cubic ZrTaCl₆ in Fm-3m
functional: PBEsol
lattice constant a: 9.743 Å
density: 3.482 g/cm³
mean distance to the nearest neighbour: 2.405 Å

tetragonal Mn₆Co₂CN in P4/mmm, lattice fixed to that of Mn₆Hg₂CN
functional: PBE
net magnetic moment: 2.21 μB/atom

Pt2BC2 in I4/mmm
functional: r2SCAN
remark: without LO-TO splitting
highest zone-center phonon frequency: 1545 cm-1

orthorhombic GeC in Pnnm
functional: PBEsol
lowest optical phonon at the zone centre (negative if imaginary): 128.8 cm⁻¹